According to DFT-r2SCAN, In$_{2}$ZnAg$_{2}$S$_{5}$ in Cm has a static k value of 9.7.